r2SCAN meta-GGA gives selenium substituting for sulfur (site 2 of 2) in Sc4CS3 (I4/mmm) (1 in every 12 substituted) a near-Fermi-level density of states (DOS, window half-width ≈ 0.4 eV) of 0.351 states/eV per atom. DFT (PBEsol) predicts that Nb4SiBi2 (101) (I4/mcm) (film thickness 11.1 Å) has an electron work function of 4.03 eV. HSE06 hybrid DFT predicts that Zr3Ti2NbN6 (P3m1) has a near-Fermi-level density of states (DOS, window half-width ≈ 0.4 eV) of 0.309 states/eV per atom, a Voigt–Reuss–Hill shear modulus of 170.3 GPa, a Hill-averaged Young's modulus of 427.6 GPa, an elastic constant C11 of 495.2 GPa, an elastic constant C12 of 159.6 GPa and an elastic constant C13 of 206.3 GPa. TASK predicts that an isolated sheet of SrPb2O2Cl2 (C2/m) (layer count 2) has a VBM depth below vacuum of 6.19 eV. r2SCAN meta-GGA gives Sr3MgHf2Zr2Sb8 (C2/m) (remark: doubtful) a near-Fermi-level density of states (DOS, window half-width ≈ 0.4 eV) of 0.217 states/eV per atom. r2SCAN+rVV10 predicts that a neutral missing tellurium atom (site 3 of 7) in ordered W0.5Mo0.5S0.25Te1.75 (P3m1) (simulation box of 36 atoms) has a mean radial shift ⟨Δr⟩ of the defect's first neighbours (negative if inward) of 0.130 Å and a maximum host-atom displacement of 0.240 Å. DFT (PBEsol) gives potassium dichloroiodate (KICl2) (P63/mmc) a direction-averaged hole mass m_h (harmonic mean) of 1.807 m0, an elastic constant C11 of 11.30 GPa, an elastic constant C12 of 7.52 GPa, an elastic constant C13 of 10.75 GPa and an elastic constant C33 of 25.27 GPa. MACE-MPA-0 (machine-learned potential) gives nitrogen substituting for oxygen in ordered Mg0.75Zn0.25O (P-43m) (1 in every 16 substituted) a substitutional energy of 5.39 eV. r2SCAN meta-GGA predicts that neutral hydrogen at an interstitial site in Sc3Au2CuZn3 (P31m) (simulation box of 27 atoms) has a near-Fermi-level density of states (DOS, window half-width ≈ 0.4 eV) of 0.579 states/eV per atom. r2SCAN+SOC gives CaLa2P (R-3m) an atomic volume of 37.7 A^3/atom. r2SCAN meta-GGA gives LiRuO3 (001) (P21/m) (film thickness 21.3 Å) a surface energy per unit area of 0.91 J/m2. PET-OMAD-S (machine-learned potential) gives HfPdCuIn (110) (F-43m) (film thickness 6.8 Å) a surface energy per unit area of 1.50 J/m2.